DFT results

## H abstraction from the hfac ligand, Ir(hfac)(CO)2* → Ir(CF3C(O)CC(CF3)O)(CO)2* + H*, on Al-covered Ir(211) (4.4 nm⁻²), 1.82 nm² cell, hfac: hexafluoroacetylacetonate
optB88-vdW//rev-vdW-DF2 results
remark: the same calculation in rev-vdW-DF2 missed its lab check on clean surfaces' barriers; it may split as it lands; the barrier may be too high, as the path starts above the reactants' lowest state
activation barrier relative to the adsorbed reactant: 1.61 eV

## reaction Rh(acac)(cod)* → Rh(cyclo[CH2CH2CHCHCH2CHCHCH])(acac)* + H* on Rh(211) precovered with 5.6 Al per nm², 1.78 nm² cell, acac: acetylacetonate, cod: 1,5-cyclooctadiene
r2SCAN+rVV10//rev-vdW-DF2 results
remark: the same calculation in rev-vdW-DF2 missed its lab check on clean surfaces' barriers; it may split as it lands; the slab's lower magnetic state isn't used
activation barrier relative to the adsorbed reactant: 1.11 eV

## reaction Ru(Me-amd)2(CO)2* → Ru(CH3NC(CH3)NCH2)(Me-amd)(CO)2* + H* on Ru(0001) precovered with 5.0 CH3 per nm², 1.59 nm² cell, Me-amd: N,N'-dimethylacetamidinate
RPBE//rev-vdW-DF2 results
remark: the reactant is unbound in this method, so this means little
activation barrier relative to the adsorbed reactant: 0.54 eV

## reaction MoCp(CO)2(NO)* → Mo(CO)2(NO)* + (Cp)* on Mo(110) precovered with 4.6 NH per nm², simulation cell of 1.75 nm² in the surface plane
rev-vdW-DF2 results
remark: this method missed its lab check on clean surfaces' barriers; an adsorbed state may be short-lived; the barrier may be far too high, as the path may not begin at the reactant's lowest pose; DFT didn't follow the whole path
activation barrier relative to the adsorbed reactant: 2.58 eV